Calculated properties

PbBi₂O₆Te (Cmc2₁, No. 36) by a fit to the RPA's screening (on r2SCAN's bands) -> inverse screening length 1.31 Å⁻¹